crystal & space group & theory & electronic permittivity by r2SCAN & observed \\
\hline
Ag3Cu2Au3S4 & R-3m & r²SCAN & 9.24 & - \\
Ba2TaO3N & Cmme & r²SCAN & 5.31 & - \\
beta-P$_{4}$Ru & P$\bar{1}$ & r²SCAN & 15.35 & - \\
K3BP2 & C2/c & r²SCAN & 4.05 & - \\
As$_{2}$Ra$_{3}$S$_{8}$ & C2/c & r²SCAN & 4.86 & - \\
Cs$_{2}$I$_{6}$LiSc & Fm$\bar{3}$m & r²SCAN & 4.00 & - \\
B2O3 & P61 & r²SCAN & 2.98 & - \\
Ca4Cu3Zn2P5 & P63/mmc & r²SCAN & 10.81 & - \\
I$_{4}$La$_{2}$Te & C2/m & r²SCAN & 6.25 & - \\
Nb$_{7}$O$_{12}$Sc & R3 & r²SCAN & 7.64 & - \\
GaSe & C2/m & r²SCAN & 6.20 & GaSe (phase not stated): electronic permittivity 7 (single crystal, optical dielectric constant) \\
B$_{2}$LaLiO$_{5}$ & C222$_{1}$ & r²SCAN & 3.14 & - \\
phenakite-type BeF$_{4}$Li$_{2}$ & - & r²SCAN & 1.77 & - \\
NaSbSe$_{2}$ & P2$_{1}$/c & r²SCAN & 9.49 & - \\
Au$_{3}$BiI$_{6}$ & P312 & r²SCAN & 6.06 & - \\
HgO$_{4}$Sc$_{2}$ & C2/m & r²SCAN & 4.31 & - \\
Lu3O4Cl & Cmcm & r²SCAN & 3.68 & - \\
H$_{4}$K$_{2}$Pt & I4/mmm & r²SCAN & 2.76 & - \\
SrO & P63/mmc & r²SCAN & 3.57 & SrO (rock-salt, Fm-3m): electronic permittivity 3.45 \\
CaBeF4 & I41/amd & r²SCAN & 2.02 & - \\
orthorhombic BaF$_{2}$ & - & r²SCAN & 2.46 & BaF2 (Fm-3m): electronic permittivity 2.15 \\
Au$_{2}$BrI & Cmme & r²SCAN & 6.20 & - \\
Cs4BiSbCl12 & R3m & r²SCAN & 3.80 & - \\
BBeF$_{5}$ & Pnma & r²SCAN & 1.81 & - \\
FTl & Pbcm & r²SCAN & 3.45 & - \\
Ba$_{2}$O$_{6}$SbTl & C2/m & r²SCAN & 5.30 & - \\
Na2SnSe3 & Cc & r²SCAN & 5.34 & - \\
Ba$_{2}$LaO$_{6}$Sb & Fm$\bar{3}$m & r²SCAN & 3.99 & - \\
Ag2In2GeSe6 & Cc & r²SCAN & 7.61 & - \\
FHOSr & Cm & r²SCAN & 2.59 & - \\
LiPbOCl & C2/m & r²SCAN & 3.69 & - \\
Ca$_{6}$MoO$_{12}$W & R$\bar{3}$ & r²SCAN & 3.86 & - \\